First-principles data

| Formula | Space group | System | Method | Remark | Surface energy σ [J/m^2] |
|---|---|---|---|---|---|
| layered lithium cobalt dioxide | R-3m, #166 | (11-20) surface, 7.1 Å film | CHGNet 0.3.0+D3(BJ) (machine-learned potential) | - | 1.3 |
| orthorhombic TiTa2Si6 | C222, #21 | (0 0 1) surface, 13.1 Å film | PBE | doubtful: it includes the strain energy of another functional's geometry | 2.4 |
| rhombohedral Ge3C | R3m, #160 | (11-20) surface, 5.5 Å film | PBEsol | doubtful: it includes the strain energy of another functional's geometry | 0.8 |
| MgHgSeTe | R3m | (11-20) surface, 8.9 Å film | r2SCAN | doubtful: it includes the strain energy of another functional's geometry | 0.3 |
| hexagonal trisodium bismuthide | P6_3/mmc, #194 | (0001) surface, 19.2 Å film | PBEsol | - | 0.3 |
| orthorhombic TaW | Cmmm, #65 | (1 0 0) surface, 8.0 Å film | r2SCAN | - | 3.6 |
| PtNiGeSi | Pmn21 | (100) surface, 5.2 Å film | PBEsol | - | 1.6 |
| zinc-blende CdS | F-43m | (110) surface, 10.3 Å film | PBEsol | - | 0.4 |
| monoclinic CoFe | P2_1/m, #11 | (0 1 0) surface, 11.8 Å film | AM05 | doubtful: it includes the strain energy of another functional's geometry | 2.9 |
| cubic Cu3Ni | Pm-3m, #221 | (1 1 1) surface, 4.1 Å film | PBE | - | 1.9 |
| monoclinic CoAgAs4 | P2_1/c, #14 | (0 1 0) surface, 6.0 Å film | PBEsol | doubtful: it includes the strain energy of another functional's geometry | 0.6 |
| Co2Cu2Al | Imm2 | (110) surface, 8.3 Å film | PET-OMat-S (machine-learned potential) | - | 1.5 |